With DFT (r2SCAN), we obtain for an O atom (bonded to 3 In; 2.69 Å from the defect) at an O vacancy (charge 0; the missing O was bonded to 3 In and 1 Ga; nearest metals Ga at 1.6 Å, In at 1.8 Å, In at 2.6 Å, In at 2.7 Å and Ga at 3.2 Å) in amorphous InGaZnO_x (In/Ga/Zn molar ratio 1/4/1) (remark: such values missed their lab check; a learned potential made the glass) a nuclear quadrupole coupling constant C_Q of ¹⁷O of 4.62 MHz and a quadrupolar asymmetry parameter ηQ of 0.45.
Calculations on an O atom (bonded to 2 Ga and 1 Zn; to 2 Ga and 2 Zn without the defect; 2.27 Å from the defect) at an O vacancy holding two H (charge 0; as two H on metals; the missing O was bonded to 1 In, 2 Ga and 1 Zn; nearest metals Ga at 1.7 Å, Zn at 1.8 Å, In at 2.2 Å, Ga at 3.1 Å and In at 3.7 Å) in amorphous In-Ga-Zn oxide (In:Ga:Zn = 2:1:1) with HSE06 on r²SCAN geometries (remark: such values missed their lab check; a learned potential made the glass) yield a nuclear quadrupole coupling constant C_Q of ¹⁷O of 5.12 MHz.
With HSE06 on r²SCAN geometries, we obtain for an O atom (bonded to 2 In and 2 Zn; 3.43 Å from the defect) at an O vacancy (charge 0; the missing O was bonded to 4 In; nearest metals In at 1.7 Å, In at 2.0 Å, In at 2.5 Å, In at 2.9 Å and Zn at 3.7 Å) in amorphous InGaZnO_x (In/Ga/Zn molar ratio 10/1/1) (remark: such values missed their lab check; a learned potential made the glass) a nuclear quadrupole coupling constant C_Q of ¹⁷O of 1.70 MHz.
With LAK on r²SCAN geometries, we obtain for an O atom (bonded to 3 Ga; 2.89 Å from the defect) at an O vacancy holding one H (charge -1; as H on metal; the missing O was bonded to 3 Ga; nearest metals Ga at 1.6 Å, In at 2.2 Å, Ga at 2.3 Å, Ga at 2.9 Å and Ga at 3.4 Å) in amorphous In-Ga-O with In:Ga = 1:2 (remark: such values missed their lab check; a learned potential made the glass; metals trap two of the electrons, and in HSE06 such forms are almost never as stable as charge +1) a nuclear quadrupole coupling constant C_Q of ¹⁷O of 4.97 MHz.
Calculations on an O atom (bonded to 3 In; 2.62 Å from the defect) at an O vacancy with one H 3.7 Å away (charge +1; as H on metal; the missing O was bonded to 3 In and 1 Zn; the metals nearest to the vacant site are Zn at 1.6 Å, In at 2.1 Å, In at 2.6 Å, Zn at 3.0 Å and In at 3.0 Å) in amorphous InGaZnO_x (In/Ga/Zn molar ratio 5/1/3) with DFT (r2SCAN) (remark: such values missed their lab check; a learned potential made the glass) yield a nuclear quadrupole coupling constant C_Q of ¹⁷O of 4.34 MHz and a quadrupolar asymmetry parameter ηQ of 0.80.
Calculations on an O atom (bonded to 3 In; 2.99 Å from the defect) at interstitial H (charge -1; as H on metal; nearest metals In at 1.7 Å, In at 3.1 Å, In at 3.1 Å, In at 3.2 Å and In at 3.5 Å) in a-In2O3 with HSE06 on r²SCAN geometries (remark: such values missed their lab check; a learned potential made the glass; usually not the lowest form at this charge; includes a lasting rearrangement of the glass) yield a nuclear quadrupole coupling constant C_Q of ¹⁷O of 6.13 MHz.
Calculations on an O atom (bonded to 1 In, 1 Ga and 1 Zn at 1.81 to 2.15 Å) in amorphous In-Ga-Zn oxide (In:Ga:Zn = 1:1:2) (defect-free, quenched sample 7) with LAK on r²SCAN geometries (remark: such values missed their lab check; a learned potential made the glass) yield a nuclear quadrupole coupling constant C_Q of ¹⁷O of 4.15 MHz.
With DFT (r2SCAN), we obtain for an O atom (bonded to 1 Ga and 3 Zn; 3.23 Å from the defect) at an O vacancy with one H 2.8 Å away (charge -1; as H on metal; the missing O was bonded to 3 Ga; the metals nearest to the vacant site are Ga at 1.5 Å, Ga at 1.6 Å, Ga at 2.5 Å, Zn at 3.3 Å and Zn at 3.7 Å) in amorphous Ga-Zn-O with Ga:Zn = 1:2 (remark: such values missed their lab check; a learned potential made the glass; metals trap two of the electrons, and in HSE06 such forms are almost never as stable as charge +1) a nuclear quadrupole coupling constant C_Q of ¹⁷O of -1.98 MHz and a quadrupolar asymmetry parameter ηQ of 0.07.
With HSE06 on r²SCAN geometries, we obtain for an O atom (bonded to 4 Zn; to 3 Zn without the defect; 2.59 Å from the defect) at interstitial H (charge -1; as H on metal; nearest metals Zn at 1.7 Å, Zn at 1.9 Å, Zn at 2.0 Å, Zn at 3.1 Å and Zn at 3.4 Å) in amorphous InGaZnO_x (In/Ga/Zn molar ratio 1/3/6) (remark: such values missed their lab check; a learned potential made the glass; usually not the lowest form at this charge; includes a lasting rearrangement of the glass; the sign means little, as η is near 1) a nuclear quadrupole coupling constant C_Q of ¹⁷O of -2.99 MHz.
Calculations on an O atom (bonded to 1 Ga and 3 Zn at 1.93 to 2.09 Å) in amorphous Ga-Zn oxide (Ga:Zn = 2:1) (defect-free, quenched sample 8) with LAK on r²SCAN geometries (remark: such values missed their lab check; a learned potential made the glass) yield a nuclear quadrupole coupling constant C_Q of ¹⁷O of -1.28 MHz.
Calculations on an O atom (bonded to 2 In and 2 Zn; 3.08 Å from the defect) at an O vacancy holding two H (charge 0; as two H on metals; the missing O was bonded to 1 In and 2 Zn; nearest metals Zn at 2.0 Å, In at 2.1 Å, Zn at 2.3 Å, In at 3.4 Å and In at 3.4 Å) in amorphous In-Zn-O with In:Zn = 2:1 with DFT (r2SCAN) (remark: such values missed their lab check; a learned potential made the glass) yield a nuclear quadrupole coupling constant C_Q of ¹⁷O of 2.98 MHz and a quadrupolar asymmetry parameter ηQ of 0.24.
Calculations on an O atom (bonded to 3 In at 2.08 to 2.15 Å) in amorphous In-Zn oxide (In:Zn = 5:1) (defect-free, quenched sample 6) with r²SCAN with semicore states (remark: such values missed their lab check; a learned potential made the glass; the sign means little, as η is near 1) yield a nuclear quadrupole coupling constant C_Q of ¹⁷O of 2.68 MHz.